Calculated properties

Calculations on rhombohedral titanium iron nitride (Ti₂FeN) (space group #166) with r2SCAN+rVV10 yield a volume of 12.0 A^3/atom.

With WC, we obtain for tetragonal manganese cobalt aluminum germanide (Mn₂Co₄AlGe) (space group #123) (+3% strain applied along the [001] axis) a density of states within about 0.2 eV of the Fermi energy of 0.428 states/eV per atom, a spin polarization near the Fermi level of 91.75 % and a highest spin moment of any atom of 2.780 Bohr magnetons.

With AM05, we obtain for orthorhombic Zr₂BAs (space group #63) a density of states within about 0.2 eV of the Fermi energy of 0.399 states/eV per atom.

Calculations on Mg2Hg4SSe5 (space group P3m1) (-2% biaxial strain in the (0001) plane) with PBEsol yield an E_strain of 5.707 meV/atom and an average in-plane stress (tensile positive) of -1.645 GPa.

Calculations on trigonal potassium indium bismuth hydride (KInBiH) (space group #156) with r2SCAN+rVV10 yield a hole effective mass (harmonic mean over directions) of 0.085 m_e, a modulus of rigidity (Hill average) of 14.57 GPa, a modulus of elasticity (Hill average) of 35.82 GPa, an elastic constant C11 of 61.19 GPa and an elastic constant C12 of 19.83 GPa.

Calculations on triclinic Nb₂Ta₂GeP₇ (space group #1) with r²SCAN yield a volume of 16.3 A^3/atom.

Calculations on tetragonal Ba-Zn-Pb compound BaZnPb₆ (space group #123) (keeping the BaZnIn₆ lattice) with PBEsol (remark: doubtful) yield a density of states within about 0.2 eV of the Fermi energy of 0.400 states/eV per atom.

Calculations on tetragonal Fe-Pt-Cu compound FePt₆Cu (space group #123) with r²SCAN yield a density of states within about 0.2 eV of the Fermi energy of 0.766 states/eV per atom, a spin polarization near the Fermi level of -6.04 %, a highest spin moment of any atom of 3.558 Bohr magnetons and an orbital magnetic moment μ_L of the most magnetic species of 0.064 Bohr magnetons.

With HSE06, we obtain for monoclinic Cr₅Te₆Se₂ (space group #12) a calculated bandgap energy of 0.00 eV.

With r²SCAN, we obtain for rhombohedral Ga₅In₂P₆Sb (space group #160) (remark: doubtful: the gap is so narrow that the bands may be inverted) a hole effective mass (harmonic mean over directions) of 0.191 m_e.

Calculations on tetragonal gadolinium copper sulfide (Gd₂Cu₂S₅) (space group #84) with PBEsol+DMFT (remark: 4f levels left out) yield a calculated bandgap energy of 0.00 eV.

Calculations on trigonal GaAlNBi (space group #156) with r²SCAN yield an E_f of -0.10 eV per atom.